We ran DFT-r2SCAN on Ti3RhC in Imma and found that its interband ε2 at 0.5 eV is 35, its interband ε2 at 0.75 eV is 26, its interband ε2 at 1 eV is 34, its interband ε2 at 1.25 eV is 28, its interband ε2 at 1.5 eV is 20 and its interband ε2 at 2 eV is 20.